Computed values

With r²SCAN, we obtain for a (21$\bar{3}$0) slab of BaPd$_{5}$ (space group P6/mmm) a surface energy of 1.28 J/m2.
With r²SCAN, we obtain for the (11-2) surface of Mg4ThTi5O16 (space group Cm) a surface energy of 0.82 J/m2.
With r²SCAN+rVV10, we obtain for a (301) slab of orthorhombic BiSbSe$_{3}$ (space group Pnma) a surface energy of 0.31 J/m2.
With r²SCAN, we obtain for a (201) slab of CoNiSi$_{4}$ (space group P4/mmm) (spin-unpolarized) a surface energy of 1.72 J/m2.
With r²SCAN, we obtain for a (110) slab of Al$_{2}$Se$_{2}$Te (space group Cc) (remark: may be polar) a surface energy of 0.31 J/m2.
Calculations on a (100) slab of AuP$_{3}$Pr$_{2}$ (space group Pnma) with r²SCAN (remark: perhaps lowered by a distortion) yield a surface energy of 0.93 J/m2.
With r²SCAN, we obtain for the (10-14) surface of Ca2Al7 (space group R-3m) a surface energy of 0.91 J/m2.
Calculations on a (113) slab of B$_{2}$NiSc (space group Pnma) (spin-unpolarized) with r²SCAN yield a surface energy of 2.29 J/m2.
With r²SCAN, we obtain for a (100) slab of FeMn (space group Pmma) a surface energy of 1.82 J/m2.
Calculations on the (010) surface of Lu2NiIn2Sn4 (space group Cmmm) (no spin) with r²SCAN yield a surface energy of 0.82 J/m2.
Calculations on the (110) surface of half-Heusler MnPtSn (space group F-43m) with r²SCAN yield a surface energy of 1.18 J/m2.
Calculations on a (011) slab of Magnéli phase O$_{11}$V$_{6}$ with r²SCAN yield a surface energy of 1.17 J/m2.